Simulation summary

Crystal & Symmetry & Case & Theory & Result \\
\hline
Mg3PtAl3Ge2 & P-62m & - & HSE & lowest Γ-point phonon frequency excluding acoustic modes (imaginary reported as negative) 110.4 1/cm \\
Mg$_3$ZnSe$_4$ & No. 166 & - & r²SCAN & lowest Γ-point phonon frequency excluding acoustic modes (imaginary reported as negative) 50.86 1/cm; direction-averaged optical dielectric constant 6.674; n$_∞$ (orientational average) 2.583 \\
MgBiO$_3$ & No. 148 & (10-10) biaxial strain, ε = +1% & HISS & lowest Γ-point phonon frequency excluding acoustic modes (imaginary reported as negative) 99.49 1/cm \\
TiPdNiAl & F-43m & - & GGA-PBEsol & lowest Γ-point phonon frequency excluding acoustic modes (imaginary reported as negative) 85.65 1/cm \\
AcF$_2$I & No. 164 & under uniaxial strain of -2.4% in the [1-100] direction, other dimensions fixed & HSE06+D3(BJ) & lowest Γ-point phonon frequency excluding acoustic modes (imaginary reported as negative) 37.20 1/cm \\
VTe$_2$ & No. 164 & sheared by +1.2% between the [1-100] and [0001] axes & rVV10 & lowest Γ-point phonon frequency excluding acoustic modes (imaginary reported as negative) 97.46 1/cm \\
Ca$_2$Sn & No. 225 & lattice parameters set to Ca$_2$Ge values & PET-OMat-S (machine-learned potential) & lowest Γ-point phonon frequency excluding acoustic modes (imaginary reported as negative) 175.1 1/cm \\
β-TeO$_3$ & - & under an applied pressure of 8 GPa & GGA-PBEsol & lowest Γ-point phonon frequency excluding acoustic modes (imaginary reported as negative) 201.2 1/cm; average lattice thermal conductivity at 300 K 61.51 W/m-K; κ$_L$ perpendicular to c at 300 K 52.41 W/m-K; c-axis lattice thermal conductivity at 300 K 79.73 W/m-K; average κ$_L$ at 300 K (isotopically pure) 63.91 W/m-K \\
LiZnNO$_4$ & No. 82 & - & r²SCAN & lowest Γ-point phonon frequency excluding acoustic modes (imaginary reported as negative) 141.3 1/cm \\
CdTiTeO6 & P312 & - & PET-OMAD-S+D3(BJ) (machine-learned potential) & lowest Γ-point phonon frequency excluding acoustic modes (imaginary reported as negative) 86.73 1/cm \\
orthorhombic WTiMo2Te8 & Pmm2 & - & rVV10 & lowest Γ-point phonon frequency excluding acoustic modes (imaginary reported as negative) 21.92 1/cm \\
Ca$_2$CuO$_4$ & No. 139 & - & MACE-MPA-0 (machine-learned potential) & lowest Γ-point phonon frequency excluding acoustic modes (imaginary reported as negative) 103.2 1/cm \\